Simulation summary

When BaSrSn4O6 (No. 38) is calculated with HSE06, the average electron effective mass is 0.23 m_0.

We ran PBEsol on Ga2Se2Te (No. 109) and found that its average electron effective mass is 0.35 m_0.

When C6H16Al2Cl4N2 (P-1) (at 1 GPa) is calculated with HSE06+D3(BJ), the average electron effective mass is 0.90 m_0.

We ran r2SCAN on YWN3 (No. 12) and found that its average electron effective mass is 0.46 m_0.

When Na2TlFeO4 (No. 10) is calculated with r2SCAN, the average electron effective mass is 0.49 m_0.

When MgBeSi2As4 (No. 82) is calculated with r2SCAN, the average electron effective mass is 0.38 m_0.

We ran r2SCAN+D3(BJ) on Ga5Al3Se7S (No. 156) (+1.5% shear strain between [11-20] and [0001]) and found that its average electron effective mass is 0.28 m_0.

When C10H4Cl5NO2S (No. 2) is calculated with r2SCAN+D3(BJ) (remark: doubtful), the average electron effective mass is 5.75 m_0.